We ran r²SCAN with HSE06 band edges on Zn on S's site in AgZnPS4 [Pna21] (site 4a at 0.11 0.75 0.33) and found that its (1+/2+) CTL above the VBM is 1.07 eV, its (1+/2+) CTL below the CBM is 2.33 eV, its (0/1+) CTL above the VBM is 1.30 eV, its (0/1+) CTL below the CBM is 2.10 eV, its (2-/0) CTL above the VBM is 2.03 eV and its (2-/0) CTL below the CBM is 1.37 eV.

When a Ga vacancy in GaSe₂ [P1, No. 1] (Wyck. 1a, frac. coords. 0 0 0, most defect-favoring growth limit) is calculated with r²SCAN+rVV10 with HSE06 band edges (remark: further charges may be stable), the E_f(q = +1, E_F = E_VBM) is 1.44 eV, the E_f(q = 0, E_F = E_VBM) is 0.89 eV, the E_f(q = -1, E_F = E_VBM) is 1.36 eV, the E_f(q = -2, E_F = E_VBM) is 1.91 eV and the E_f(q = -3, E_F = E_VBM) is 3.03 eV.

We ran DFT (r2SCAN) on a neutral Te vacancy in Pd₈Te [I4/mmm, No. 139] (tellurium chemical potential at its upper limit) and found that its ΔE_f without atomic relaxation is 2.71 eV and its change in net magnetisation is 0.0 Bohr magnetons.

We ran DFT (r2SCAN) on fct FePt(101) surface (outermost layer FePt, subsurface FePt) and found that its mean tensile surface stress (τ_11 + τ_22)/2 is 3.2 N/m.